Compound, Symmetry, System, Functional, Remark, Result
Fr2CdTe2 (francium cadmium telluride), #72, "S substitutional on Te (S_Te), 1 out of 12", HSE, -, calculated largest Eg near the Fermi energy 2.365 eV; calculated E_gap (HOMO-LUMO) 2.365 eV
Hf-Au-Zn compound HfAuZn4, #191, -, r²SCAN, -, N(E) within ~0.2 eV of EF 0.341 states/eV per atom
Sc5Si2As, #69, "neutral missing Sc atom (v_Sc) (14-fold site), relative to the pure elements, supercell of 32 atoms", r²SCAN, -, formation energy E_f 1.12 eV
Rh2Al3, P-3m1, "(0001) surface, 10.2 Å film", vdW-DF3-opt1, -, WF 4.61 eV
Na2AgP (sodium silver phosphide), #63, "Ca substitutional on Na (Ca_Na), 1 out of 16", HSE, -, calculated largest Eg near the Fermi energy 1.237 eV; calculated E_gap (HOMO-LUMO) 0.000 eV
Ti5Mo3Al4N4 (titanium molybdenum aluminum nitride), #156, -, GGA-PBEsol, -, heat of formation -0.94 eV/atom
Mg-La-Ag-In compound MgLaAgIn, #216, "(110)-oriented surface, 12.9 Å thick", optB86b-vdW, doubtful: it includes the strain energy of another functional's geometry, surface formation energy 0.97 J/m²
Mg-Ta-Ir-Zn compound MgTaIrZn, #216, "Ru substitutional on Ir (Ru_Ir), 1 out of 8", AM05, doubtful: it includes the strain energy of another functional's geometry, substitutional energy 0.92 eV